Calculated properties

Heusler Ru2VSi | r2SCAN meta-GGA | modulus of rigidity (G) 149 GPa | tensile modulus 377 GPa